DFT results

| formula | space group | case | method | remark | result |
|---|---|---|---|---|---|
| bare (0001) face of ruthenium | - | HfCl4 adsorbed on a full inhibitor layer of N,N-dimethylaniline (bound by PhNMe2 → C8H10N* + ½ H2; 1.9 per nm²), 1.57 nm² cell | r2SCAN+rVV10 | - | smallest separation between an Hf atom of the molecule and an C atom of an inhibitor 2.93 Å; vertical distance of the precursor's Hf above the undisturbed layer's highest heavy atom 1.8 Å; Bader net charge of the adsorbate -0.09 e |
| HfZrO4 | Pc | interstitial H next to interstitial O, polar orthorhombic phase, Hf and Zr in alternate (001) planes, charge +1, at a 3-fold site of O, C1 symmetry, local vibrational mode: the highest of 4, mainly a stretch of O-H | RPBE at r2SCAN's lattice | - | harmonic wavenumber 3521 cm-1 |
| an adlayer of PF3 on Ir(111) | - | 1.03 nm² cell | r2SCAN+rVV10//rev-vdW-DF2 | at best metastable in rev-vdW-DF2; a forced packing, past saturation | adsorption energy per adsorbate averaged over the adlayer, 7.8 per square nanometre, negative if bound -0.77 eV |
| gas-phase dissociative electron attachment e⁻ + InMe2(OSiH3) → InMe(OSiH3)⁻ + CH3 | - | - | B2GP-PLYP-D3(BJ)//ωB97X-D3(BJ) | not checked against measurements | thermodynamic energy threshold E<sub>thr</sub> at 0 K 0.55 eV |
| aq. reaction producing SiF<sub>2</sub>(OH)(SiH<sub>3</sub>) + SiH<sub>4</sub> from SiF<sub>2</sub>(SiH<sub>3</sub>)<sub>2</sub> + H<sub>2</sub>O | - | undissociated molecules at 1 mol/L in pure water, no explicit solvent | r2SCAN-D4/SMD//B3LYP-D4 | checked against only a few measurements | ΔG<sub>rxn</sub> at 25 °C -127.5 kJ mol⁻¹ |
| amorphous Ta2O5 with 4.7 OH per nm² | - | reaction O-H* + HfCl4 → O-HfCl3* + HCl at a full inhibitor layer of butanethiol (bound by BuSH + OH* → C4H9S* + H2O; 3.1 per nm²), less one molecule per cell,, 1.27 nm² cell | rev-vdW-DF2//r2SCAN+rVV10 | not checked against measurements; one patch of a glass that a learned potential made; the slab has a lower form | E(adsorbed products) − E(separated reactants) -0.91 eV |
| adsorption structure of HfCl<sub>4</sub> on bare, non-hydroxylated m-HfO<sub>2</sub>(001) | - | coverage 0.95 per nm², intact | ωB97M-V//r2SCAN+rVV10 | not checked against measurements; partly dissociated, with a bond stretched by over 18%; the surface is metastable, as it has a lower form; a bond of the surface opens | ΔE<sub>ads</sub> (negative means binding) -4.61 eV |
| HfAl | Cmcm | jump of one host Hf atom into a neighboring Hf vacancy, 4.12 Å jump with fractional vector 0, -0.33, 0.5 | r2SCAN + a wind-force scattering model | this method missed its lab check; its sign is often wrong in transition metals | electron-wind coefficient K = Z*<sub>wind</sub> ρ for current along the jump (negative for a push along the electron flow) -238 uOhm cm; K (= Z*<sub>w</sub>·ρ, I ∥ b, negative along the electron flow) -280 uOhm cm; K (= ρ·Z<sub>wind</sub>, j ∥ c, negative along the electron flow) -123 uOhm cm |